DFT results

[DFT-PBE] t-HfO2, (100) surface plane, 5.3 Å film (remark: doubtful: it includes the strain energy of another functional's geometry): γ_surf = 1.8 J m⁻²
[MACE-MPA-0 (machine-learned potential)] wolframite-type ScTaO4 (#13), (001) surface plane, 7.7 Å film: γ_surf = 1.3 J m⁻²
[DFT (r2SCAN)] Pd2Si (P-62m), (10-10) surface, 22.4 Å film (remark: doubtful: it includes the strain energy of another functional's geometry): γ_surf = 1.5 J m⁻²
[DFT (LDA)] Ga2AlSb3 (#156), (11-20) surface plane, 8.6 Å film: γ_surf = 0.7 J m⁻²